| crystal | space group | system | functional | result | experimental value |
|---|---|---|---|---|---|
| (100) Ga₂SrBa₄Li₂P₄H₂S₂ surface | Pc, No. 7 | - | DFT-r2SCAN | surface energy σ 0.29 J m-2 | - |
| ZrScTe₆ | Pm, No. 6 | - | r2SCAN+D4 | net magnetic moment μ 0.00 μ_B/atom | - |
| CdPa₂C | P6₃/mmc, No. 194 | - | r2SCAN, intrinsic part, bands filled at 300 K | σ_SH (r2SCAN) -13 ħ/e S/cm; SHC for spin along the spin-current direction (r2SCAN) 329 ħ/e S/cm | - |
| Al2GeTe | I-42d | - | DFT-HSE06 | calculated energy band gap 1.62 eV | - |
| Be₃P₂Se₂ | I4₁/amd, No. 141 | - | r2SCAN+rVV10 | shear modulus of elasticity 64 GPa; Young's modulus 154 GPa | - |
| TiNbMoSb2Te5 | Cm | temperature: 600, bands: hse06, doping: 21 | Boltzmann transport at a constant relaxation time (r2SCAN's bands fitted to HSE06's, with spin-orbit coupling) | thermopower at 600 K for electron doping of 10²¹ cm⁻³ within the constant scattering time approximation -121 μV/K; electron transport effective mass at 600 K and a carrier density of 10²¹ cm⁻³ 2.45 m0; Fermi surface complexity factor at an electron concentration of 10²¹ cm⁻³ and 600 K 0.9; n-type PF_max (600 K, τ = 10 fs) 20.3 μW/(cm K²); maximum n-type power factor along the best axis at 600 K (τ = 10 fs) 22.2 μW/(cm K²); best-to-worst-axis S²σ ratio at 600 K, at the electron concentration that maximises the best-axis S²σ 1.2 | - |
| hematite (diiron trioxide) | - | double counting: following, bands: pbesol, kelvin: 600, wavelength: 633 | PBEsol+DMFT at 600 K with no U on the anions | paramagnetic band gap in the DMFT optical calculation 2.7 eV; DMFT-calculated reflectivity R at λ = 633 nm 11 %; α(633 nm) from DMFT 0.0 per μm; photon energy at which an insulator's DMFT absorption coefficient reaches 5 μm⁻¹ 3.2 eV; α_sol (200 nm film, DMFT) 7 % | Fe2O3 (R-3c): band gap 2.3 eV |
| Ta₃ScO₆ | R-3, No. 148 | - | DFT-r2SCAN | atomic volume 13.6 Å³/atom | - |
| Mo₆Nb₅Hf | P4/mmm, No. 123 | - | phonons alone in r2SCAN, at 300 K | r2SCAN electron mean free path at 300 K 6.1 nm | - |
| Al₂InSb₃ | P-4m2, No. 115 | - | r2SCAN+rVV10 | shear modulus of elasticity 28 GPa; Young's modulus 72 GPa | - |
| TlGaTe₂ (thallium gallium ditelluride) | I4/mcm, No. 140 | temperature: 600, bands: hse06, carriers: electrons, doping: 19 | r2SCAN's bands fitted to HSE06's (with spin-orbit coupling) | HSE06+SOC band gap of the bands used 0.81 eV | - |
| Sn₂Nb₃Ta₃ | Pmm2, No. 25 | - | DFT-r2SCAN | net magnetic moment μ 0.00 μ_B/atom | - |
| zincblende beryllium selenide | F-43m, No. 216 | - | DFT-r2SCAN | formation energy per atom -0.94 eV atom⁻¹ | - |
| SnSe (stannous selenide) | R-3m, No. 166 | - | DFT-HSE06 | net magnetic moment μ 0.00 μ_B/atom | - |
| (111) antifluorite diiridium phosphide surface | - | - | DFT-r2SCAN | surface energy σ 2.05 J m-2 | - |
| Ca4Ta2O9 | P-3c1 | - | DFT-r2SCAN | formation energy per atom -3.33 eV atom⁻¹ | - |